Simulation summary

(11-20)-oriented α-AlF3, reaction AlBr* + F* + SiBr4(g) → AlBr2* + SiFBr3(g) at a top Al atom (originally bonded to 5 F), in-plane supercell area: 1.39 nm2
functional: r2SCAN+rVV10
remark: not checked against measurements; a state may be metastable
reaction energy of the ligand uptake step: 0.24 eV

bare (010) face of beta-phase Ga2O3, reaction GaCl3(N2H4)* + N2H4(g) → GaCl3(N2H4)2* at a top Ga atom (originally bonded to 3 O), in-plane supercell area: 1.37 nm2
functional: HSE06-D3(BJ)//r2SCAN+rVV10
remark: not checked against measurements; a state may be metastable; the surface is metastable, as it has a lower form
reaction energy of the ligand uptake step: -1.16 eV

β-ZrF4(100) plus one ZrF4 formula unit, reaction ZrI2* + F* + HI(g) → ZrI3* + HF(g) at the added Zr atom (originally bonded to 6 F), in-plane supercell area: 1.54 nm2
functional: r2SCAN+rVV10
remark: not checked against measurements
reaction energy of the ligand uptake step: 0.41 eV

SnF4(001), reaction Sn(NH2)* + F* + NH3(g) → Sn(NH2)2* + HF(g) at a top Sn atom (originally bonded to 6 F), 1.65 nm² cell
functional: HSE06-D3(BJ)//r2SCAN+rVV10
remark: not checked against measurements
reaction energy of the ligand uptake step: -0.09 eV